When an O atom (bonded to 1 In, 1 Ga and 2 Zn at 1.85 to 2.11 Å) in amorphous InGaZnO4 of low density (5.24 g/cm³) (defect-free, quenched sample 1) is calculated with r²SCAN with semicore states (remark: such values missed their lab check; a learned potential made the glass), the electric quadrupole coupling constant C_Q of the O-17 nucleus is 3.03 MHz.
We ran r²SCAN+rVV10 on tricarbonyl(1,3-cyclohexadiene)ruthenium adsorbed on amorphous SiO2 with 4.1 F per nm² (coverage 0.69 per nm², intact) (remark: one small patch, and a learned potential made the glass; the surface is metastable, as it has a lower form) and found that its sum of the net atomic Bader charges over the adsorbate is 0.02 e and its adsorption-induced change in vacuum level, ΔE_vac is -0.15 eV.
When the point defect Ca_Hf in baddeleyite-type HfO2 (net spin 0 μB at charge 0 and 1 μB at charge -1, in a metastable form at charge -1) is calculated with HSE06 (remark: one charge is never the lowest (negative U)), the (-/0) charge transition level above the VBM is 1.60 eV and the (-/0) charge transition level below the CBM is 4.12 eV.